{"formula": "Rh1 Sn1 Tm1", "sg": "P-62m, no. 189", "xc": "r2SCAN meta-GGA", "bare plasma frequency ω_pl [eV]": 3.41, "v_F,rms [×10⁵ m/s]": 4.18, "bulk resistivity × electron mean free path [×10⁻¹⁶ Ω m²]": 19.8, "minimum plasma energy ħω_p [eV]": 3.02, "maximum plasma frequency [eV]": 4.09, "ρλ along the most favorable axis [×10⁻¹⁶ Ω m²]": 14.1}